First-principles data

InIrRuSc in No. 47 was studied in r2SCAN, where its Sc 3d projected DOS at the Fermi level (states/eV per Sc atom) equals 0.23, its Ru 4d projected DOS at the Fermi level (states/eV per Ru atom) equals 0.61, its Ir 5d projected DOS at the Fermi level (states/eV per Ir atom) equals 0.47, its In 5s projected DOS at the Fermi level (states/eV per In atom) equals 0.018 and its In 5p projected DOS at the Fermi level (states/eV per In atom) equals 0.18.
Within r2SCAN, CoMnScP2 in No. 119 is found to have a Sc 3d projected DOS at the Fermi level (states/eV per Sc atom) of 0.51, a Mn 3d projected DOS at the Fermi level (states/eV per Mn atom) of 0.93, a Co 3d projected DOS at the Fermi level (states/eV per Co atom) of 0.45 and a P 3p projected DOS at the Fermi level (states/eV per P atom) of 0.098.
NaI2 in C2/c was studied in r2SCAN+rVV10, where its I 5p projected DOS at the Fermi level (states/eV per I atom) equals 0.22.
Bi2Pd9Zr in No. 123 was studied in r2SCAN, where its Zr 4d projected DOS at the Fermi level (states/eV per Zr atom) equals 0.55, its Pd 4d projected DOS at the Fermi level (states/eV per Pd atom) equals 0.42, its Bi 6s projected DOS at the Fermi level (states/eV per Bi atom) equals 0.051 and its Bi 6p projected DOS at the Fermi level (states/eV per Bi atom) equals 1.14.